| Formula | Case | Method | Remark | q_Bader(TS) summed over the atoms from the gas [e] | Total QTAIM charge of the gas-derived atoms with the reaction products adsorbed [e] |
|---|---|---|---|---|---|
| α-cristobalite SiO2(101) with 4.9 single silanols per nm² | etch step (*O)3Si(NH2) + H2O(g) → (*O)2Si(NH2)(OH) + *OH (H2O breaking the Si-O back bond), 1.63 nm² cell | r2SCAN+rVV10 | charges from the smooth valence density | -0.08 | -0.12 |